{"formula": "amorphous HfO2 with no terminating surface groups", "case": "tricarbonyl(trimethylenemethane)ruthenium adsorbed on a full inhibitor layer of butanethiol (bound by BuSH → C4H9S* + H*; 0.8 per nm²), cell footprint 1.19 nm²", "xc": "rev-vdW-DF2//r2SCAN+rVV10", "remark": "not checked against measurements; one patch of a glass that a learned potential made", "molecular adsorption energy (negative if bound) [eV]": -0.91}
{"formula": "bare TiN(100)", "case": "Mo(CO)6 adsorbed on a full inhibitor layer of butanoic acid (bound by nPrCOOH → C4H7O2* + ½ H2; 5.6 per nm²), less one molecule per cell,, 1.78 nm² cell", "xc": "optB88-vdW//r2SCAN+rVV10", "remark": "not checked against measurements", "molecular adsorption energy (negative if bound) [eV]": -0.55}